Calculated properties

Ta2BP(11-20) surface (P63/mmc), 8.3 Å film
functional: r2SCAN+SOC
computed band gap: 0.0 eV

HfFe4Pd (F-43m), neutral Hf vacancy, 24-atom cell
functional: HSE12s
remark: doubtful: the run may have ended in a false, metastable or unconverged electronic or spin state
density of states within about 0.4 eV of the Fermi level: 0.497 states/eV per atom
spin polarisation near the Fermi level: -34.33 %
net spin moment of the cell: 45.68 μB
largest spin moment on one atom: 3.298 μB

AgPd8Fe2, (100) film, about 13 Å thick (on the ordered crystal's own axes)
functional: PBEsol
lattice constant a: 3.875 Å
lattice constant b: 6.162 Å
mean distance to the nearest neighbour: 2.576 Å
height between the outermost atoms: 11.98 Å

Y6C2NTe3 (C2/m)
functional: r2SCAN
volume: 22 Å³/atom

Co7Ni5 (Pmm2)
functional: PBEsol
lattice constant a: 2.443 Å
lattice constant b: 7.360 Å
lattice constant c: 6.934 Å

LaNbO4 (P2/c), (010) surface, 17.0 Å film
functional: HSE06
mean distance to the nearest neighbour: 1.957 Å
distance between the film's outermost nuclei: 16.20 Å
shortest distance between two atoms: 1.808 Å

α-Co (P63/mmc), Be_{Co} defect, 1 in 36
functional: PBEsol+DMFT
largest lasting moment of a d shell in the paramagnet: 0.679 μB
largest instantaneous moment of a d shell: 1.598 μB

AlPt2 (Pnma), Zn_{Al} defect, 1 in 8
functional: MACE-MPA-0 (machine-learned potential)
substitution energy: 1.4 eV

Zn2CdMgO4 (I-4), P_{O} defect, 1 in 16
functional: HSE06
remark: doubtful
computed widest gap near the Fermi level: 0.246 eV
net spin moment of the cell: 1 μB
largest spin moment on one atom: 0.386 μB

SrGeF6(110) surface (Fm-3m), 8.9 Å film
functional: HSE06
electron affinity: 2.6 eV

AgP2BiS6 (P-1), As substituting for S (site 2 of 6), 1 in 24
functional: r2SCAN
lattice constant a: 6.497 Å
lattice constant b: 7.400 Å
lattice constant c: 9.818 Å
mean distance from the doped site to its nearest neighbour: 2.285 Å
change in volume per atom: 1.453 %

NbCoGe (F-43m), W substituting for Nb, 1 in 8
functional: PBEsol
remark: doubtful: the moment doesn't fit the electron count, so bands are partly filled on this k-mesh
net spin moment of the cell: 0.528 μB
largest spin moment on one atom: 0.057 μB